Crystal, Space group, System, Theory, Result
monoclinic InMg2AgSe4, Cm, -, "AMSET without the carriers' screening of phonons (r2SCAN's bands fitted to HSE06's, with spin-orbit coupling)", share of polar phonons in the pure crystal's scattering of electrons at 900 K 95 %; ratio of the best axis's peak power factor with electrons at 900 K by AMSET to the worst axis's at that doping 1.9; peak power factor with electrons at 900 K by AMSET along the best axis 5.1 μW/(cm K²); conductivity with 10¹⁹ electrons per cm³ at 900 K by AMSET 66 S/cm; mobility with 10¹⁹ electrons per cm³ at 900 K by AMSET 41 cm²/(V s)
tetragonal SnBe2GeP4, I-4, -, "AMSET without the carriers' screening of phonons (r2SCAN's bands fitted to HSE06's, with spin-orbit coupling)", share of polar phonons in the pure crystal's scattering of electrons at 900 K 90 %; ratio of the best axis's peak power factor with electrons at 900 K by AMSET to the worst axis's at that doping 1.3; peak power factor with electrons at 900 K by AMSET along the best axis 74.0 μW/(cm K²); conductivity with 10¹⁹ electrons per cm³ at 900 K by AMSET 66 S/cm; mobility with 10¹⁹ electrons per cm³ at 900 K by AMSET 41 cm²/(V s)
orthorhombic HfCuTlS3, Pnma, -, "AMSET without the carriers' screening of phonons (r2SCAN's bands fitted to HSE06's, with spin-orbit coupling)", share of polar phonons in the pure crystal's scattering of electrons at 900 K 97 %; ratio of the best axis's peak power factor with electrons at 900 K by AMSET to the worst axis's at that doping 31.9; peak power factor with electrons at 900 K by AMSET along the best axis 16.6 μW/(cm K²); conductivity with 10¹⁹ electrons per cm³ at 900 K by AMSET 4 S/cm; mobility with 10¹⁹ electrons per cm³ at 900 K by AMSET 2 cm²/(V s)
monoclinic Sn2TeSe, P2_1/m, "temperature: 900, carriers: electrons, doping: 19", r2SCAN, "share of polar phonons in the pure crystal's scattering of electrons at 900 K 73 %; rate at which polar phonons scatter electrons in the pure crystal at 900 K 104.3 per ps; electrons' deformation potential 4.3 eV; electronic permittivity, as AMSET was given it 18.2"
LiMoO2, P-1, -, "AMSET without the carriers' screening of phonons (r2SCAN's bands fitted to HSE06's, with spin-orbit coupling)", share of polar phonons in the pure crystal's scattering of electrons at 900 K 96 %; ratio of the best axis's peak power factor with electrons at 900 K by AMSET to the worst axis's at that doping 126.4; peak power factor with electrons at 900 K by AMSET along the best axis 41.0 μW/(cm K²); conductivity with 10¹⁹ electrons per cm³ at 900 K by AMSET 6 S/cm; mobility with 10¹⁹ electrons per cm³ at 900 K by AMSET 4 cm²/(V s)